Computed values

PET-OMat-S (machine-learned potential) run on tetragonal Ta-Rh-Co compound TaRhCo2 in P4/mmm, no. 123 (remark: without LO-TO splitting) finished: highest zone-center phonon frequency = 246 cm-1
GFN1-xTB (tight binding) run on alpha-Ti in P63/mmc, +5.4% shear strain between [0001] and [1-100] (remark: without LO-TO splitting) finished: highest zone-center phonon frequency = 305 cm-1
PET-OMAD-S (machine-learned potential) run on GePbCSn in R3m (remark: without LO-TO splitting) finished: highest zone-center phonon frequency = 590 cm-1
PBE+D3(BJ) run on hexagonal SbVSe4 in P-6m2, no. 187 (remark: without LO-TO splitting) finished: highest zone-center phonon frequency = 308 cm-1
PET-OMat-S (machine-learned potential) run on orthorhombic platinum palladium silicide (PtPdSi2) in Pmn2_1, no. 31 (remark: without LO-TO splitting) finished: highest zone-center phonon frequency = 396 cm-1
PBEsol run on IrMnCoSi in F-43m (remark: without LO-TO splitting) finished: highest zone-center phonon frequency = 290 cm-1
r²SCAN run on tetragonal aluminum niobium oxide (AlNbO4) in P-4m2, no. 115 (remark: without LO-TO splitting) finished: highest zone-center phonon frequency = 744 cm-1
PBE run on NaLi2Bi3S6 in C2/m, +1.5% biaxial strain in the (010) plane (remark: without LO-TO splitting) finished: highest zone-center phonon frequency = 250 cm-1
SevenNet-0 (machine-learned potential) run on rock-salt ScAs in Fm-3m, no. 225 (remark: without LO-TO splitting) finished: highest zone-center phonon frequency = 154 cm-1
RPBE run on rhombohedral ordered ZnSe0.5Te0.5 in R3m, no. 160, uniaxial strain ∥ [0001]: +2%, transverse dimensions constant (remark: without LO-TO splitting) finished: highest zone-center phonon frequency = 188 cm-1
MACE-MPA-0 (machine-learned potential) run on tetragonal Li4Zr2SiGeO10 in P-4m2, no. 115 (remark: without LO-TO splitting) finished: highest zone-center phonon frequency = 885 cm-1
PET-OMat-S (machine-learned potential) run on LaBi2FeO6 in R3 (remark: without LO-TO splitting) finished: highest zone-center phonon frequency = 553 cm-1